Calculated properties

TlGaSTe (Fmmm), at 1 GPa
functional: GGA-PBEsol
average DOS within approximately ±0.2 eV of the Fermi level: 0.243 states/eV per atom

Nb₃V₂N₅ (Amm2)
functional: GGA-PBEsol
average DOS within approximately ±0.2 eV of the Fermi level: 0.148 states/eV per atom

RhSi (P21/c), -1.5% biaxial strain in the (100) plane, other dimensions held
functional: vdW-DF-cx
remark: doubtful
average DOS within approximately ±0.2 eV of the Fermi level: 0.077 states/eV per atom

VSnS₂Se₂ (P3m1), under biaxial strain of +1.6% in the (0001) plane, other dimensions fixed
functional: DFT-LDA
average DOS within approximately ±0.2 eV of the Fermi level: 0.500 states/eV per atom
spin polarization P close to the Fermi level: 85.29 %
maximum spin magnetic moment on a single atom: 1.471 Bohr magnetons

Si₃C₂ (Cm), under uniaxial strain of -0.8% in the [010] direction
functional: GGA-PBEsol
average DOS within approximately ±0.2 eV of the Fermi level: 0.152 states/eV per atom

MnPtNi₂ (Pmm2)
functional: GGA-PBEsol
average DOS within approximately ±0.2 eV of the Fermi level: 0.961 states/eV per atom
spin polarization P close to the Fermi level: 3.09 %
maximum spin magnetic moment on a single atom: 3.409 Bohr magnetons

Ge₂PdNiSi₄ (Pm)
functional: GGA-PBE
average DOS within approximately ±0.2 eV of the Fermi level: 0.290 states/eV per atom

hcp Sc (P63/mmc), +2.25% biaxial strain in the (10-10) plane, other dimensions held
functional: r²SCAN
average DOS within approximately ±0.2 eV of the Fermi level: 2.044 states/eV per atom
mean magnitude of the group velocity on the Fermi surface: 2.237 10⁵ m/s
energy relative to the unstrained structure: 9.969 meV atom⁻¹
mean biaxial stress (tension positive): 2.629 GPa

copper gallium selenide (CuGaSe₂) (P3m1)
functional: GGA-PBEsol
average DOS within approximately ±0.2 eV of the Fermi level: 0.177 states/eV per atom
mean magnitude of the group velocity on the Fermi surface: 2.612 10⁵ m/s

titanium monoaluminide (TiAl) (I4₁/amd)
functional: GGA-PBEsol
average DOS within approximately ±0.2 eV of the Fermi level: 0.559 states/eV per atom
mean magnitude of the group velocity on the Fermi surface: 3.075 10⁵ m/s

Co₃PdSi₄ (R3), biaxial ε_∥ = -1%, (101̄0) plane
functional: GGA-PBE
average DOS within approximately ±0.2 eV of the Fermi level: 0.416 states/eV per atom

TaCo₂ (Fd3̄m)
functional: revTPSS
average DOS within approximately ±0.2 eV of the Fermi level: 1.516 states/eV per atom

antifluorite Mg2Sn (Fm-3m)
functional: LDA (VWN)
average DOS within approximately ±0.2 eV of the Fermi level: 0.088 states/eV per atom

Ag₃Bi (Pm3̄m)
functional: GGA-PBEsol
average DOS within approximately ±0.2 eV of the Fermi level: 0.298 states/eV per atom
mean magnitude of the group velocity on the Fermi surface: 10.72 10⁵ m/s

YRh₂Si₂ (I4/mmm), 2 GPa
functional: PBEsol+SOC
average DOS within approximately ±0.2 eV of the Fermi level: 0.444 states/eV per atom

hafnium mononitride (HfN) (P6₃/mmc)
functional: GGA-PBE
average DOS within approximately ±0.2 eV of the Fermi level: 0.263 states/eV per atom
polycrystalline shear modulus in the Voigt-Reuss-Hill approximation: 150.5 GPa
polycrystalline Young's modulus (Hill): 376.9 GPa
C11: 499.1 GPa
C12: 144.0 GPa
C13: 116.3 GPa
expt.: HfN (Fm-3m): shear modulus = 141 GPa (isotropic average); HfN (rock salt, Fm-3m): Young's modulus = 498 GPa (orientation average from single-crystal elastic constants)